Formula; Space group; Functional; Result
Zr2GeSbTe2; P-4m2; r²SCAN+D3(BJ); "ρ_calc 7.593 g cm⁻³; mean NN distance 2.941 Å; lattice parameter along the a axis 4.010 Å; unit-cell parameter c 8.597 Å; average distance from the Sb site to its 8 nearest neighbors 2.896 Å"
bismuth dioxide; I41/amd; r2SCAN meta-GGA; "ρ_calc 7.577 g cm⁻³; mean NN distance 2.222 Å; lattice parameter along the a axis 4.250 Å; unit-cell parameter c 11.70 Å; shortest interatomic distance involving Bi 2.222 Å"